DFT results

compound; symmetry; case; theory; remark; result
tetragonal KRbLiHgF6; P4/nmm; -; r2SCAN-L; -; N(E) within ~0.4 eV of EF 0.458 states/eV per atom
monoclinic SbAsTe3; C2/m; -; LDA (VWN); doubtful: the gap is so narrow that the bands may be crossed or inverted; calculated Eg (direct) 0.028 eV
orthorhombic SnSiGe2; Pmm2; -; DFT (r2SCAN); -; Debye temperature from elastic constants 348.5 K
wurtzstannite Cu2ZnSiSe4; -; at a pressure of 0.5 GPa; hybrid DFT (HSE06); -; "strong-absorption edge at α = 10 × 10⁴ cm⁻¹ 3.250 eV; power reflection coefficient at 589 nm 24.55 %; n at 589 nm 2.963; optical extinction coefficient at a wavelength of 589 nm 0.057; n at 193 nm 2.643; optical extinction coefficient at a wavelength of 193 nm 1.559"